Computed values

| Crystal | Symmetry | Case | Theory | Remark | Principal ⁷⁵As hyperfine value (smallest in size) [MHz] | Principal ⁷⁵As hyperfine value (middle in size) [MHz] | Principal ⁷⁵As hyperfine value (largest in size) [MHz] |
|---|---|---|---|---|---|---|---|
| zinc-blende GaAs | F-43m | B on Ga's site next to a vacancy of Ga, charge 0, spin 3/2, about Cs symmetry, nucleus: As with 4 Ga at 2.45 to 2.47 Å, 7.27 Å from the atom with the most spin, mean of 2 alike | DFT-HSE06 | the ground state is unsure; the isotropic part lacks core polarization; in a test radical the isotropic part was over 25% off the all-electron value | 5.85 | 6.36 | 22.0 |